Simulation summary

Calculations on the recoil ejection of Mo from the surface of clean Mo(211) surface (Mo kicked along the outward surface normal with 9.333 eV, bonded by 12 Mo-Mo bonds, 1.05 Å beneath the topmost atom, 0.97 nm² supercell, T = 0 K, single trajectory) with r2SCAN molecular dynamics yield a site-projected magnetic moment of the Mo (atomic spheres) at 107.24 fs of 4.13 μB, a site-projected magnetic moment of the Mo (atomic spheres) at 132.96 fs of 4.34 μB, a site-projected magnetic moment of the Mo (atomic spheres) at 164.48 fs of 4.45 μB, a site-projected magnetic moment of the Mo (atomic spheres) at 200.41 fs of 4.51 μB and a site-projected magnetic moment of the Mo (atomic spheres) at 242.41 fs of 4.55 μB.

Calculations on Pt(CO) adsorbed on Si-terminated PtSi(011) (axes b < a < c) precovered with 12.7 Pt per nm² (1.58 nm² cell) with rev-vdW-DF2 (remark: the surface itself rearranges; the layer rearranges into a lower form than its reference; the layer is metastable) yield a Bader net charge Q<sub>ads</sub> of -0.15 e, a work function shift upon adsorption of 0.11 eV and a highest-frequency harmonic mode of the adsorbate of 2027 cm⁻¹.